| Crystal | Symmetry | Functional | Calculated bandgap energy [eV] |
|---|---|---|---|
| Hg4ZnSe2Te3 | R3m | MS1 | 0.00 |